Simulation summary

When free-standing wz-GaN(10-10) (bulk space group P6_3mc, thickness of 6 cation layers) (2×1 cell, bare) is calculated with r2SCAN+rVV10 (remark: not checked against measurements), the projection of the mid-slab polar displacement onto its bulk direction, normalized by the bulk magnitude is 101 %, the size of the in-plane polar shift between the cation and anion sublattices in the middle of the film is 0.644 Å and the size of the out-of-plane polar shift between the cation and anion sublattices in the middle of the film is 0.000 Å.

We ran r2SCAN+rVV10 on W/Ag(2 ML)/Pt(111) (single adatom, pseudomorphic film) (remark: this method missed its lab check on metal adatoms; the slab's magnetism may be an artefact; the added element's arrangement is assumed) and found that its Ead, free-atom reference (negative for exothermic adsorption) is -2.416 eV.

When O diffusion along the Σ19 (116)[1-10] symmetric tilt grain boundary in bcc Mo is calculated with r2SCAN meta-GGA (remark: this method missed its lab check), the segregation energy referenced to the solute's lowest-energy site in bulk Mo (negative values favor segregation) is -2.73 eV.

When a Zn atom (bonded to 4 O at 1.95 to 2.17 Å and 1 F at 2.11 Å; bonded to the added F; 4.0 Å into the amorphous InGaZnO4 from the interface) at Sn on Ga's site with added F (charge 0; 2.8 Å into the amorphous InGaZnO4 from the interface) in a stack of amorphous Al2O3 on an amorphous InGaZnO4 substrate is calculated with HSE06 ΔSCF (remark: atoms' shifts narrowly missed their lab check; one small model of the interface; includes a wider rearrangement of the stack), the Zn 2p chemical shift from the average binding energy in the bulk-like region of the amorphous InGaZnO4 in the absence of the defect is -0.36 eV.